Calculated properties

We ran DD-PBE0 on HSE06 geometries on a Mg-vacancy complex (MgC–VC) in C (Fd-3m) (charge -1, spin 3/2, about C2h symmetry, nucleus: C with 4 C at 1.50 to 1.55 Å, 1.5 Å from the atom with the most spin, mean of 4 alike) (remark: the ground state is unsure) and found that its carbon-13 contact hyperfine coupling is -4.02 MHz, its anisotropic ¹³C HFC A_aniso (A∥ = A_iso + 2A_aniso) is 0.62 MHz and its spin density integrated over the atom's Voronoi cell is 0.005 electrons.
When the band of the symmetric N-C stretch of CH3 bonded to N (the higher in wavenumber of 2 such; 2 modes per cell) at the reacting site after the step Al-O-H* + Hf(NMe2)4 → Al-O-Hf(NMe2)3* + HNMe2 (earlier: AlMe3 monomer binds at O-H and loses Me as CH4, then H2O replaces the grafted group's Me with OH, releasing CH4 (twice)) on low-cristobalite SiO2(101) (single-silanol coverage: 4.9 nm⁻²) (cell area 1.6 nm²) is calculated with r²SCAN+rVV10 (remark: the product may have lower forms), the average length of the stretching bonds is 1.450 Å, the axial component of the bond's Cartesian interatomic force constant is 20.4 eV/Å² and the weight of the assigned motion in the band is 60 %.